First-principles data

GGA-PBEsol run on MnFeCo₃Ni₃ (space group Cccm, no. 66), (001) in-plane biaxial strain of +2%, no out-of-plane cell relaxation finished: density of states within about 0.4 eV of the Fermi level = 1.237 states/eV per atom, spin polarisation near the Fermi level = -14.81 %, largest spin moment on one atom = 2.838 μB, energy relative to the unstrained cell = 10.32 meV/atom, mean in-plane stress, positive in tension = 7.382 GPa
r2SCAN+D3(BJ) run on C6H4S4 (space group P-1), at 4.5 GPa (remark: doubtful: the cell isn't fully relaxed) finished: theoretical band gap = 1.4 eV
GGA-PBEsol run on HfTi4N5 (space group Immm), +1% uniaxial strain along [010] finished: volume = 10 Å³/atom
HSE run on LaOH (space group R3̄m, no. 166) finished: theoretical smallest direct gap = 4.867 eV
GGA-PBEsol run on RhPt₃ (space group Pm3̄m, no. 221), (001) in-plane biaxial strain of +2.4%, no out-of-plane cell relaxation finished: density of states within about 0.2 eV of the Fermi level = 1.899 states/eV per atom, mean Fermi velocity = 3.283 10⁵ m/s, energy relative to the unstrained cell = 30.70 meV/atom, mean in-plane stress, positive in tension = 12.96 GPa
GGA-PBEsol run on LiMgAsO₄ (space group I4̄, no. 82) (remark: doubtful) finished: hole mass (harmonic mean over directions) = 4.222 m_e
r2SCAN+rVV10 run on ordered GeSe₀.₂₅Te₀.₇₅ (space group Pm, no. 6), uniaxial strain ε = +0.8% along [100] (remark: doubtful: the gap is so narrow that the bands may be inverted) finished: hole mass (harmonic mean over directions) = 0.116 m_e
r²SCAN run on In₅GaAs₃Sb₃ (space group Pmm2, no. 25), -0.75% (100) biaxial strain finished: lattice constant a = 4.449 Å, lattice constant b = 4.404 Å, lattice constant c = 18.66 Å, density = 5.603 g/cm³, mean distance to the nearest neighbour = 2.676 Å, shortest distance from As to its first shell of neighbours = 2.563 Å
r2SCAN0 run on ordered Cu₂ZrTe₂.₅S₀.₅ (space group Cm, no. 8), +4.5% (001) biaxial strain finished: theoretical band gap = 1.7 eV
PBE0-1/3 run on monoclinic In₂Ge₂O₇, (100) in-plane biaxial strain of -3.6%, no out-of-plane cell relaxation finished: theoretical band gap = 5.9 eV; vs observed: unstrained In2Ge2O7 (C2/m): band gap = 4.43 eV
r2SCAN+D3(BJ) run on Sc₂Si₄O₁₁ (space group P1̄, no. 2) finished: mean electron effective mass = 1.62 m_e
r²SCAN run on Li₄CdN₂ (space group C2/m, no. 12), -1.2% (0001) biaxial strain finished: hole mass (harmonic mean over directions) = 1.213 m_e, median energy of the optical transitions = 3.922 eV, energy relative to the unstrained cell = 2.153 meV/atom, mean in-plane stress, positive in tension = -1.982 GPa
mBJ run on BaAu₂P₄ (space group Fddd, no. 70) finished: theoretical smallest direct gap = 1.256 eV
SevenNet-l3i5 (machine-learned potential) run on Sr₂FeTaO₆ (space group Fm3̄m, no. 225) finished: bulk modulus = 155 GPa
r²SCAN run on BaTl₂O₄ (space group Cmcm, no. 63), uniaxial strain ε = +0.5% along [001] finished: energy relative to the unstrained cell = 0.097 meV/atom, uniaxial stress, positive in tension = 0.481 GPa
r²SCAN run on ordered CdS₀.₅Se₀.₅ (space group Pmmn, no. 59) finished: volume = 22 Å³/atom